{"formula": "Si–F bond scission via acid hydrolysis with H3O⁺(aq) in the post-halogen-etch silicon model cluster Si(SiH3)3–F", "case": "1 further explicit water, etchant at 1 mol/L, direct path with no adduct", "xc": "ωB97M-V/SMD//B3LYP-D4", "remark": "this method missed its lab check; rough, as its top isn't a saddle; with so few waters the separated reactants lie too high, so the etchant seems too reactive", "in vacuo electronic energy contribution to the free energy of activation at 25 °C [kJ/mol]": 6.5, "implicit-solvent correction to the activation free energy at 25 °C [kJ/mol]": 43.6, "ZPE correction to the activation free energy at 25 °C [kJ/mol]": 10.4, "thermal enthalpy correction to ΔG‡ (excluding ZPE) at 25 °C [kJ/mol]": 1.1, "contribution of the entropy of activation to ΔG‡ at 25 °C (−TΔS‡) [kJ/mol]": 41.1}
{"formula": "aqueous cleavage of the Si-H bond of Si(SiH3)3-H (a cluster model of silicon) by two HF", "case": "3 more waters included explicitly, 1 mol dm⁻³ etchant with its components already associated, proceeds directly with no adduct", "xc": "ωB97M-V/SMD//B3LYP-D4", "remark": "this method missed its lab check", "in vacuo electronic energy contribution to the free energy of activation at 25 °C [kJ/mol]": 68.4, "implicit-solvent correction to the activation free energy at 25 °C [kJ/mol]": -17.6, "ZPE correction to the activation free energy at 25 °C [kJ/mol]": -3.9, "thermal enthalpy correction to ΔG‡ (excluding ZPE) at 25 °C [kJ/mol]": 0.9, "contribution of the entropy of activation to ΔG‡ at 25 °C (−TΔS‡) [kJ/mol]": 53.4}
{"formula": "the aqueous cleavage of the Ga-As bond of Ga(OH)2(H2O)-AsH2 (a cluster model of GaAs) by water (helped by NH3)", "case": "3 further explicit waters, etchant at 1 mol/L, hydrolysis", "xc": "ωB97M-V/SMD//B3LYP-D4", "remark": "this method missed its lab check; the metal has fewer neighbors than in many solids, so may react far more easily than its film; the metal may hold too few waters; ωB97M-V's barriers on metals are below measured ones", "in vacuo electronic energy contribution to the free energy of activation at 25 °C [kJ/mol]": 130.4, "implicit-solvent correction to the activation free energy at 25 °C [kJ/mol]": -21.0, "ZPE correction to the activation free energy at 25 °C [kJ/mol]": -18.0, "thermal enthalpy correction to ΔG‡ (excluding ZPE) at 25 °C [kJ/mol]": 0.3, "contribution of the entropy of activation to ΔG‡ at 25 °C (−TΔS‡) [kJ/mol]": -1.5}
{"formula": "aqueous cleavage of the Si-N bond of Si(OSi(OH)3)(OH)2-NHSiH3 (a cluster model of nitride with silica on it) by HF with H3O⁺", "case": "extra explicit H2O: 3, etchant: 1 mol/L, preassociated, mechanism: associative", "xc": "ωB97M-V/SMD//B3LYP-D4", "remark": "this method missed its lab check; ωB97M-V's Si-N barriers are far below those from measured etch rates", "in vacuo electronic energy contribution to the free energy of activation at 25 °C [kJ/mol]": -155.8, "implicit-solvent correction to the activation free energy at 25 °C [kJ/mol]": 87.9, "ZPE correction to the activation free energy at 25 °C [kJ/mol]": 29.6, "thermal enthalpy correction to ΔG‡ (excluding ZPE) at 25 °C [kJ/mol]": -6.7, "contribution of the entropy of activation to ΔG‡ at 25 °C (−TΔS‡) [kJ/mol]": 71.6}
{"formula": "ethylenediamine-assisted hydrolysis of the Si–N bond in the silicon nitride cluster model Si(OH)3-NHSiH3 in aqueous solution", "case": "associative attack at 1 molar etchant, with 3 more water molecules included explicitly", "xc": "ωB97M-V/SMD//B3LYP-D4", "remark": "this method missed its lab check; ωB97M-V's Si-N barriers are far below those from measured etch rates", "in vacuo electronic energy contribution to the free energy of activation at 25 °C [kJ/mol]": -13.4, "implicit-solvent correction to the activation free energy at 25 °C [kJ/mol]": 10.1, "ZPE correction to the activation free energy at 25 °C [kJ/mol]": 10.7, "thermal enthalpy correction to ΔG‡ (excluding ZPE) at 25 °C [kJ/mol]": -5.9, "contribution of the entropy of activation to ΔG‡ at 25 °C (−TΔS‡) [kJ/mol]": 66.6}
{"formula": "breaking of the boron–oxygen bond of B(OH)F–OSi(OH)3, a molecular model of borosilicate glass, by HF together with the H3O⁺ ion in water", "case": "extra explicit H2O: 3, etchant: 1 mol/L, preassociated, mechanism: associative", "xc": "ωB97M-V/SMD//B3LYP-D4", "remark": "this method missed its lab check; rough, as its top isn't a saddle", "in vacuo electronic energy contribution to the free energy of activation at 25 °C [kJ/mol]": 49.2, "implicit-solvent correction to the activation free energy at 25 °C [kJ/mol]": -3.4, "ZPE correction to the activation free energy at 25 °C [kJ/mol]": -2.1, "thermal enthalpy correction to ΔG‡ (excluding ZPE) at 25 °C [kJ/mol]": -1.1, "contribution of the entropy of activation to ΔG‡ at 25 °C (−TΔS‡) [kJ/mol]": 2.3}
{"formula": "aqueous reaction of H3PO4 with Si(NH2)2F–NHSiH3 (a molecular model of silicon nitride) to cleave the Si–N linkage", "case": "associative attack at 1 molar etchant, with 4 more water molecules included explicitly", "xc": "ωB97M-V/SMD//B3LYP-D4", "remark": "this method missed its lab check; probably overstates the barrier, as another protonated group would leave first; ωB97M-V's Si-N barriers are far below those from measured etch rates", "in vacuo electronic energy contribution to the free energy of activation at 25 °C [kJ/mol]": 58.9, "implicit-solvent correction to the activation free energy at 25 °C [kJ/mol]": -18.0, "ZPE correction to the activation free energy at 25 °C [kJ/mol]": -4.0, "thermal enthalpy correction to ΔG‡ (excluding ZPE) at 25 °C [kJ/mol]": 1.0, "contribution of the entropy of activation to ΔG‡ at 25 °C (−TΔS‡) [kJ/mol]": -3.3}
{"formula": "the aqueous cleavage of the Si-Si bond of SiH2(OH)-SiH(SiH3)2 (a cluster model of silicon) by HF2⁻", "case": "3 further explicit waters, etchant at 1 mol/L, associative path", "xc": "ωB97M-V/SMD//B3LYP-D4", "remark": "this method missed its lab check", "in vacuo electronic energy contribution to the free energy of activation at 25 °C [kJ/mol]": -63.7, "implicit-solvent correction to the activation free energy at 25 °C [kJ/mol]": 47.9, "ZPE correction to the activation free energy at 25 °C [kJ/mol]": 10.3, "thermal enthalpy correction to ΔG‡ (excluding ZPE) at 25 °C [kJ/mol]": -1.7, "contribution of the entropy of activation to ΔG‡ at 25 °C (−TΔS‡) [kJ/mol]": 56.9}
{"formula": "Si–C bond cleavage in Si(NH2)3-CH2SiH3 (a cluster model of SiCN) by F⁻ in aqueous solution", "case": "associative attack at 1 molar etchant, with 3 more water molecules included explicitly", "xc": "ωB97M-V/SMD//B3LYP-D4", "remark": "this method missed its lab check", "in vacuo electronic energy contribution to the free energy of activation at 25 °C [kJ/mol]": 21.3, "implicit-solvent correction to the activation free energy at 25 °C [kJ/mol]": 59.7, "ZPE correction to the activation free energy at 25 °C [kJ/mol]": 7.1, "thermal enthalpy correction to ΔG‡ (excluding ZPE) at 25 °C [kJ/mol]": -2.4, "contribution of the entropy of activation to ΔG‡ at 25 °C (−TΔS‡) [kJ/mol]": 59.2}
{"formula": "the aqueous cleavage of the Ge-H bond of GeH(GeH3)2-H (a cluster model of germanium) by H2F3⁻", "case": "3 further explicit waters, etchant at 1 mol/L, direct path with no adduct", "xc": "ωB97M-V/SMD//B3LYP-D4", "remark": "this method missed its lab check; ωB97M-V's barriers for Ge and SiGe are far above those from measured etch rates", "in vacuo electronic energy contribution to the free energy of activation at 25 °C [kJ/mol]": 53.6, "implicit-solvent correction to the activation free energy at 25 °C [kJ/mol]": 25.5, "ZPE correction to the activation free energy at 25 °C [kJ/mol]": 1.0, "thermal enthalpy correction to ΔG‡ (excluding ZPE) at 25 °C [kJ/mol]": 2.2, "contribution of the entropy of activation to ΔG‡ at 25 °C (−TΔS‡) [kJ/mol]": 52.3}
{"formula": "aqueous Ge(OH)3-H + F⁻ reaction (Ge–H scission)", "case": "associative attack at 1 molar etchant, with 3 more water molecules included explicitly", "xc": "ωB97M-V/SMD//B3LYP-D4", "remark": "this method missed its lab check; ωB97M-V's barriers for Ge and SiGe are far above those from measured etch rates", "in vacuo electronic energy contribution to the free energy of activation at 25 °C [kJ/mol]": -2.4, "implicit-solvent correction to the activation free energy at 25 °C [kJ/mol]": 97.8, "ZPE correction to the activation free energy at 25 °C [kJ/mol]": -6.0, "thermal enthalpy correction to ΔG‡ (excluding ZPE) at 25 °C [kJ/mol]": -6.1, "contribution of the entropy of activation to ΔG‡ at 25 °C (−TΔS‡) [kJ/mol]": 65.9}
{"formula": "aqueous cleavage of the Zn-O bond of Zn(OH)(H2O)2-OGa(OH)2(H2O) (a cluster model of an oxide of In, Ga, Zn or Sn, such as IGZO or ITO) by oxalic acid", "case": "3 extra explicit H2O, [etchant] = 1 M, incoming ligand coordinates to the metal first", "xc": "ωB97M-V/SMD//B3LYP-D4", "remark": "this method missed its lab check; the metal has fewer neighbors than in many solids, so may react far more easily than its film; the metal may hold too few waters; ωB97M-V's barriers on metals are below measured ones; forms with a further bridge, which can be much lower, were left out", "in vacuo electronic energy contribution to the free energy of activation at 25 °C [kJ/mol]": 19.9, "implicit-solvent correction to the activation free energy at 25 °C [kJ/mol]": 3.4, "ZPE correction to the activation free energy at 25 °C [kJ/mol]": 1.4, "thermal enthalpy correction to ΔG‡ (excluding ZPE) at 25 °C [kJ/mol]": -3.5, "contribution of the entropy of activation to ΔG‡ at 25 °C (−TΔS‡) [kJ/mol]": 6.7}